DFT results

Pt in Fm-3m, free-standing 1.13 nm thick (111) film, 5 atomic layers; DFT (PBEsol); density of states at the Fermi level 2.65 states/(eV atom)
NiSi in No. 62, freestanding [001]-oriented nanowire, 0.47 nm in diameter,, modeled as a periodic Ni4Si4 cell of 8 atoms; RPBE on rescaled r²SCAN geometries; density of states at the Fermi level 0.556 states/(eV atom)
IrAl in Pm-3m, randomly placed interstitial H atoms, 11.8 per 100 lattice sites; r²SCAN on PBEsol geometries (remark: a cell changed shape, which a film might not allow; not fully relaxed); density of states at the Fermi level 0.21 states/(eV atom)
Mo3Al in Pm-3n, free-standing 0.43 nm thick (100) film, 3 atomic layers, both faces Al/Mo-terminated; PBEsol + non-self-consistent spin-orbit coupling on rescaled r²SCAN geometries (remark: functionals differ widely on its moments); density of states at the Fermi level 1.24 states/(eV atom)
TiSi2 in Cmcm, randomly placed interstitial O atoms, 3.0 per 100 lattice sites; r²SCAN on PBEsol geometries; density of states at the Fermi level 0.28 states/(eV atom)
amorphous Ni3Si, melt-quenched; LDA on PBEsol geometries (remark: one sample is partly crystalline; a learned potential made the glass); density of states at the Fermi level 0.71 states/(eV atom); energy above the Pm-3m crystal 0.148 eV/atom
TiN in No. 225, freestanding [100]-oriented nanowire, 0.83 nm in diameter,, modeled as a periodic Ti12N12 cell of 24 atoms; RPBE on rescaled r²SCAN geometries; density of states at the Fermi level 0.370 states/(eV atom)
Ru in No. 194, self-supporting film (orientation (10-10), thickness 1.41 nm), slab of 12 atomic layers cleaved to leave Ru 0.78 Å above the underlying plane on each face; PBEsol on rescaled r²SCAN geometries (remark: functionals differ widely on its moments); density of states at the Fermi level 1.27 states/(eV atom)
Pd2Si in P-62m, free-standing 0.55 nm thick (0001) film, 3 atomic layers, both faces Pd/Si-terminated and cut 1.75 Å above the next Pd/Si layer; RPBE on rescaled r²SCAN geometries; density of states at the Fermi level 0.801 states/(eV atom)
Cu in No. 225, self-supporting film (orientation (110), thickness 1.39 nm), 11 ML thick; r2SCAN meta-GGA; density of states at the Fermi level 0.267 states/(eV atom)
RuSi in No. 221, silicon atoms randomly occupying ruthenium lattice sites, 2.8 defects per 100 lattice sites, i.e. 6% of the Ru sublattice; DFT (PBEsol); density of states at the Fermi level 0.22 states/(eV atom)
amorphous phase of Ti36W54N10, melted and then quenched; DFT (PBEsol) (remark: its elements have begun to separate, so it may depend on the cell's size; a learned potential made the glass); density of states at the Fermi level 0.85 states/(eV atom)
W in Im-3m, free-standing 1.01 nm diameter [100] nanowire, 16 atoms per repeat; PBEsol + non-self-consistent spin-orbit coupling on rescaled r²SCAN geometries; density of states at the Fermi level 0.954 states/(eV atom)
Al3Ru2 in No. 139, ruthenium atoms randomly occupying aluminum lattice sites, 12.0 defects per 100 lattice sites, i.e. 20% of the Al sublattice; LDA on PBEsol geometries (remark: run without spin, though such a defect may be magnetic; a cell changed shape, which a film might not allow); density of states at the Fermi level 0.63 states/(eV atom)
AlCo in No. 221, freestanding [110]-oriented nanowire, 0.46 nm in diameter,, modeled as a periodic Al3Co3 cell of 6 atoms; r²SCAN on rescaled PBEsol geometries (remark: partly reconstructed from the ideal cut); density of states at the Fermi level 0.293 states/(eV atom)
Mo in No. 229, self-supporting film (orientation (110), thickness 1.78 nm), 8 atomic layers thick, top surface covered by an ordered hydrogen overlayer at 7.1 atoms nm⁻²; r2SCAN meta-GGA; DOS at E_F per conductor atom 0.731 states/(eV atom)
PdAl in P213, antisite disorder, long-range order parameter 0.75, where 1 is ordered and 0 random; DFT (PBEsol); density of states at the Fermi level 0.30 states/(eV atom); per-atom energy increase over the pristine crystal 0.175 eV/atom
MoP in No. 187, self-supporting film (orientation (0001), thickness 1.75 nm), thickness 11 atomic layers, two Mo-terminated surfaces, plus an ordered top-side O adlayer, areal density 5.5 at./nm²; r2SCAN meta-GGA; DOS at E_F per conductor atom 0.421 states/(eV atom)
NiSi2 in No. 225, self-supporting film (orientation (111), thickness 0.93 nm), 9 atomic layers, Si termination top and bottom, bulk-truncated d_12(Si–Ni) = 0.78 Å; PBEsol on rescaled r²SCAN geometries; density of states at the Fermi level 0.356 states/(eV atom)
AlRu in No. 221, copper atoms randomly occupying ruthenium lattice sites, 6.1 defects per 100 lattice sites, i.e. 12% of the Ru sublattice; DFT (PBEsol); density of states at the Fermi level 0.65 states/(eV atom)
TiC in Fm-3m, randomly placed Cl atoms on C sites, 5.8 per 100 lattice sites, or 12% of the C sites; r²SCAN on PBEsol geometries; density of states at the Fermi level 0.24 states/(eV atom)
amorphous phase of CuAl2, melted and then quenched; DFT (PBEsol) (remark: a learned potential made the glass); density of states at the Fermi level 0.34 states/(eV atom); energy above the I4/mcm crystal 0.119 eV/atom
TaN in No. 187, hydrogen atoms randomly occupying nitrogen lattice sites, 2.9 defects per 100 lattice sites, i.e. 6% of the N sublattice; r²SCAN on PBEsol geometries; density of states at the Fermi level 0.22 states/(eV atom)
amorphous Ta2Si, melt-quenched; r²SCAN on PBEsol geometries (remark: a learned potential made the glass); density of states at the Fermi level 0.50 states/(eV atom); energy above the I4/mcm crystal 0.340 eV/atom